Simulation summary

We ran ωB97X-D3(BJ) on gaseous MnCp(CO)2(NH3)⁺ (doublet, cation of: amminedicarbonyl(cyclopentadienyl)manganese) and found that its q_Hirshfeld(Mn) is 0.14 e, its Hirshfeld partial charge on the cyclopentadienyl (Cp) ligand is 0.30 e, its net charge on each carbonyl ligand from Hirshfeld population analysis is 0.11 e, its Hirshfeld fragment charge of the coordinated ammonia molecule is 0.35 e, its Hirshfeld spin density on Mn is 0.97 and its sum of Hirshfeld atomic spin populations over the Cp ligand is 0.01.